Computed values

According to r²SCAN+rVV10, a-Hf₀.₉₃Al₀.₀₇Ox (remark: a learned potential made the glass) has a mass per unit volume of 9.236 g cm⁻³, a modulus of elasticity of 157 GPa, an average cation coordination of 6.40, a bond length averaged over all bonds of 2.098 angstrom and an E_form of -3.70 eV per atom.
At the r²SCAN+rVV10 level, amorphous silicon calcium oxynitride (Si₀.₅₅Ca₀.₄₅O₀.₅₄₇N₀.₆₆₉) (remark: a learned potential made the glass) shows a mass per unit volume of 2.966 g cm⁻³, a modulus of elasticity of 119 GPa, an average cation coordination of 4.92, a bond length averaged over all bonds of 2.118 angstrom and an E_form of -2.14 eV per atom.
At the r²SCAN+rVV10 level, amorphous silicon calcium oxynitride (Si₀.₅₂Ca₀.₄₈O₁.₃₀₃N₀.₁₄₅) (remark: a learned potential made the glass) shows a mass per unit volume of 2.893 g cm⁻³, a modulus of elasticity of 85.8 GPa, an average cation coordination of 5.08, a bond length averaged over all bonds of 2.096 angstrom and an E_form of -3.02 eV per atom.
At the r²SCAN with HSE06's shift level, amorphous Hf50Mg50 oxide (remark: a learned potential made the glass) shows a theoretical Eg (Tauc) of 5.56 eV and a n (λ = 633 nm) of 1.929.
At the r²SCAN with HSE06's shift level, amorphous silicon magnesium boron oxynitride (Si₀.₈₉Mg₀.₀₆B₀.₀₅O₀.₉₇₈N₀.₆₂₅) (remark: a learned potential made the glass) shows a theoretical Eg (Tauc) of 5.14 eV and a n (λ = 633 nm) of 1.726.
At the a learned potential level, amorphous silicon aluminum lanthanum oxynitride (Si₀.₅₂Al₀.₂₅La₀.₂₃O₁.₅₀₉N₀.₁₆₈) shows a density (d) of 3.559 g cm⁻³, an atomic density (N) of 71.91 atoms/nm³ and a mean coordination of the cations of 4.756.
According to r2SCAN, a-In₀.₅₁Ga₀.₂₇Si₀.₂₂Ox (remark: a learned potential made the glass) has a static dielectric constant of 12.4.
At the r²SCAN+rVV10 level, a-Te₀.₉As₀.₀₅Se₀.₀₅ (remark: a learned potential made the glass) shows a mass per unit volume of 5.625 g cm⁻³, a modulus of elasticity of 18.0 GPa, a bond length averaged over all bonds of 2.813 angstrom and an E_form of 0.121 eV per atom.
According to r2SCAN, a-Te₀.₅₈Ga₀.₂₈Ge₀.₁₄ (remark: a learned potential made the glass) has a static dielectric constant of 16.7.
According to r²SCAN+rVV10, amorphous Si61Ba39 oxynitride with 36% N (remark: a learned potential made the glass) has a mass per unit volume of 4.071 g cm⁻³, a modulus of elasticity of 67.8 GPa, an average cation coordination of 5.25, a bond length averaged over all bonds of 2.302 angstrom and an E_form of -2.43 eV per atom.
According to r2SCAN, a-Ta₀.₆₄Si₀.₂₃Hf₀.₁₃Ox (remark: a learned potential made the glass) has a static dielectric constant of 13.3.
At the r²SCAN with HSE06's shift level, a-Al₀.₄₄B₀.₃₁Ca₀.₁₇Si₀.₀₈Ox (remark: a learned potential made the glass) shows a theoretical Eg (Tauc) of 6.52 eV and a n (λ = 633 nm) of 1.594.